Compound	Space group	Case	Theory	Remark	Result	expt.
Hf2MoGa5	I4/mmm	neutral Ga vacancy (next to 8 Ga and 4 Hf), 32-atom cell	DFT (r2SCAN)	-	DOS within ~0.4 eV of E_F 0.448 states/eV per atom	-
Hf2TiMo9	Immm	-	PET-MAD-S 1.6 (machine-learned potential)	-	bulk elastic modulus 181 GPa	-
potassium metatantalate (KTaO3)	R-3	(11-20) slab, 10.9 Å film	vdW-DF-C09	-	calculated band-gap energy 4.42 eV	bulk KTaO3 (cubic perovskite, Pm-3m): band gap 3.57 eV (electroreflectance)
PtAu4	I4/m	-	DFT-LDA	-	DOS within ~0.4 eV of E_F 0.358 states/eV per atom	-
Cr3Ni5	Cmmm	neutral Ni vacancy (site 1 of 3), 32-atom cell	DFT (PBEsol)	doubtful	DOS within ~0.4 eV of E_F 1.241 states/eV per atom; DOS spin polarization near E_F 33.28 %; net spin magnetization integrated over the cell 7.726 μB; largest local magnetic moment (spin contribution) 1.831 μB	-
niobium(IV) sulfide (NbS2)	P-6m2	two-dimensional structure, 2 layers	DFT-LDA	-	WF 6.35 eV	-
Ti2RhPtCuAgAl2	I-4	-	HISS+SOC	-	DOS within ~0.4 eV of E_F 0.389 states/eV per atom	-
Ti4NbC3N2	R-3m	neutral antisite C on the N sublattice (CN), 40-atom cell, from the pure elements	DFT (PBEsol)	-	formation energy 1.95 eV	-
L12 FePd3	-	Bi replacing Fe (BiFe), 1 in 8	SevenNet-0 (machine-learned potential)	-	substitution energy E_sub -0.58 eV	-
TiTa2C2	C2/c	(110) surface, 17.7 Å film	DFT (PBEsol)	-	DOS within ~0.2 eV of E_F 0.507 states/eV per atom	-
PtCu2Al	I-4m2	-	DFT (PBEsol)	-	heat of formation -0.49 eV per atom	-
CaMg3	P63/mmc	(0001) surface, 10.6 Å film	optB88-vdW	doubtful	DOS within ~0.2 eV of E_F 0.607 states/eV per atom	-
MnHgTe2	R-3m	(11-20) surface, 3.8 Å film	hybrid DFT (HSE06)	doubtful: it includes the strain energy of another functional's geometry	surface formation energy -0.17 J m-2	-
Ba3CaZn2N2Sb2	Pm	-	SCAN	doubtful: it includes the strain energy of another functional's geometry	enthalpy of mixing ΔH_mix from the P21/m end members Ca2ZnNSb and Ba2ZnNSb 17.68 meV per atom	-
NaAlSi (100)	P4/nmm	8.2 Å film	r2SCAN+D3(BJ)	-	electron affinity 3.19 eV	-
L12 Pt3Al	-	Sn replacing Al (SnAl), 1 in 8	mBEEF	-	DOS within ~0.4 eV of E_F 0.531 states/eV per atom	-
Y2CoRh3B4C2	C222	-	DFT (PBEsol)	-	DOS within ~0.4 eV of E_F 0.468 states/eV per atom; enthalpy of mixing ΔH_mix from the I4/mmm end members YRh2B2C and YCo2B2C 7.935 meV per atom	-
Ba2PtAs2	C2/m	P replacing As (PAs) (3-fold site), 1 in 12	DFT (r2SCAN)	-	lattice constant a 12.15 Å; b-axis length 4.290 Å; c 11.65 Å; mean distance between the dopant and its 3 nearest neighbours 2.380 Å; relative change in volume per atom -0.764 %	-
NiCu2Zn3 (110)	P4/mmm	7.6 Å film	DFT (PBEsol)	-	calculated band-gap energy 0.00 eV	-
Pd5SnSe2	-	Ni substituting for Pd (10-fold site) in a sheet, 1 in 20	DFT (r2SCAN)	-	calculated electronic gap between occupied and empty levels 0.000 eV	-
In4AlPAs4	Cm	neutral missing As atom (VAs) (site 4 of 4), 30-atom cell, from the pure elements	DFT (PBEsol)	doubtful	formation energy 2.58 eV	-
LaCuPdSb2	P4/nmm	neutral missing Sb atom (VSb) (4-fold site), 40-atom cell	DFT (r2SCAN)	-	DOS within ~0.4 eV of E_F 0.394 states/eV per atom	-
Hf2Nb2CN3	P2/m	(110) surface, 10.7 Å film	DFT (r2SCAN)	-	mean NN distance 2.170 Å; extent of the slab's atomic coordinates along the surface normal 9.504 Å; minimum nearest-neighbour distance 2.104 Å	-
PbCdI4	C2/m	In replacing Cd (InCd), 1 in 6	HSE06+D3(BJ)	doubtful: the cell isn't fully relaxed	substitution energy E_sub 0.84 eV	-
Fe6CoPt	P4/mmm	-	DFT (PBEsol)	-	lattice constant a 4.043 Å; c 5.766 Å	-
Rh4NiZnIn2	P4/mmm	neutral In-on-Zn antisite, 32-atom cell, from the pure elements	DFT (r2SCAN)	-	formation energy -0.02 eV	-
LaCo2Zn5 (010)	Immm	10.8 Å film	HSE12s	-	DOS within ~0.2 eV of E_F 0.408 states/eV per atom	-
Au4In3Sb	Pmm2	-	MS0	-	DOS within ~0.4 eV of E_F 0.320 states/eV per atom	-
In3Al2As5	C2/m	-	DFT (PBEsol)	-	DOS within ~0.4 eV of E_F 0.451 states/eV per atom	-
HfZr5In6	Immm	Ta replacing Zr (TaZr) (site 3 of 3), 1 in 15	PET-OMat-S (machine-learned potential)	-	substitution energy E_sub 1.11 eV	-
Hf2PdCu	P4/mmm	-	hybrid DFT (HSE06)	-	calculated band-gap energy 0.00 eV	-
Sr3Au2Ge2	-	(001)-oriented film, about 14 Å thick (on the ordered crystal's own axes), with Ba for the outermost Sr	DFT (r2SCAN)	-	WF 2.46 eV	-